Calculated properties

## TiN(100)-supported Au_2 cluster (bare support), not reacted with the substrate
RPBE results
remark: the same calculation in r2SCAN+rVV10 missed its lab check
energy of the heaped or upright form less the flat-lying form: 0.43 eV